First-principles data

Compound	Space group	Case	Theory	Remark	Result
Y12Ni6Sn	Im-3	Pd_{Ni} defect, 1 in every 12 substituted	r2SCAN meta-GGA	-	energy of substitution -0.93 eV
IrRh	Pmmn	neutral V_{Ir} defect, 32-atom cell, Ir-rich growth conditions	r2SCAN+SOC	doubtful: it includes the strain energy of another functional's geometry	E_form 1.87 eV
Y4AgIn	P4/mmm	-	HSE06 hybrid DFT	doubtful: it includes the strain energy of another functional's geometry	ΔHf -0.30 eV per atom
Cs4RbCuSb2	R-3m	-	SevenNet-0 (machine-learned potential)	-	VRH shear modulus G 6.86 GPa; modulus of elasticity (Hill average) 17.60 GPa; elastic stiffness constant C11 21.90 GPa; elastic stiffness constant C12 8.90 GPa; elastic stiffness constant C13 8.51 GPa; elastic stiffness constant C33 26.40 GPa
Sn5TeSe5	P-1	neutral Se_{Sn} defect (site 1 of 3), 33 atoms per supercell, pure elements as reference	PET-OMAD-S (machine-learned potential)	-	E_form 1.06 eV
Ga6NP2As3	Pm	O_{N} defect, 1 in every 4 substituted	r2SCAN+rVV10	doubtful	energy of substitution -2.49 eV
Hf2RuRh	Fm-3m	(110) facet, 9.1 Å slab	DFT (PBEsol)	-	work function φ 4.33 eV
MgSc2MnO6	R-3	(11-20) facet, 5.3 Å slab	HSE06 hybrid DFT	-	largest local magnetic moment (spin contribution) 2.650 μ_B
AgAuSn8	P2/c	-	r2SCAN meta-GGA	-	theoretical bandgap 0.00 eV
BaBi2F12	P-1	2D form, 2-layer	HISS	-	theoretical minimum direct band gap 5.920 eV; directional harmonic mean hole mass ⟨1/mh*⟩⁻¹ 5.369 m_e
tantalum(IV) chloride (TaCl4)	C2/m	Sb_{Ta} defect, 1 in every 12 substituted	PET-OMat-S+D3(BJ) (machine-learned potential)	-	energy of substitution 2.69 eV
Pb2SnSTe2	P-3m1	(11-20) facet, 4.4 Å slab	HSEsol	-	theoretical minimum direct band gap 1.714 eV